First-principles data

rhombohedral SrZn<sub>3</sub>Sb<sub>3</sub> [R-3]; r²SCAN+rVV10; principal component of the electric field gradient at the strontium site: -0.90 ×10²¹ V/m²; EFG asymmetry parameter η at the Sr site: 0.00; absolute value of eQV_zz/h at the strontium nucleus: 6.67 MHz; highest nuclear quadrupole resonance frequency of strontium: 1.11 MHz; principal component of the electric field gradient at the zinc site: 1.06 ×10²¹ V/m²; EFG asymmetry parameter η at the Zn site: 0.75
monoclinic Y<sub>2</sub>Ag<sub>5</sub>F<sub>12</sub> [C2/m]; DFT (r2SCAN); principal component of the electric field gradient at the yttrium site: 11.0 ×10²¹ V/m²; EFG asymmetry parameter η at the Y site: 0.10